crystal  symmetry  case  method  remark  base-10 logarithm of the mass-action constant for pair formation at 100 °C (dilute solution, concentrations per host atom)  base-10 logarithm of the mass-action constant for pair formation at 400 °C (dilute solution, concentrations per host atom)
Cu  Fm-3m  B-S pair (interstitial B and S on Cu's site), 108-site supercell  PBEsol on rescaled r2SCAN geometries  not checked against measurements; the lone B has another site of nearly the same energy; only an order of magnitude, with no vibrational entropy  7.8  4.7
aluminum  #225  O_i–O_i defect pair, 108 atoms in the defect-free supercell  RPBE on rescaled r2SCAN geometries  not checked against measurements; takes r2SCAN's k-mesh correction, which is too large for this functional; only an order of magnitude, with no vibrational entropy  4.3  2.6